DFT results

K<sub>4</sub>CdBi<sub>2</sub> (space group R-3m, No. 166) by PET-OMat-S (machine-learned potential) -> ΔH<sub>f</sub> -0.36 eV atom⁻¹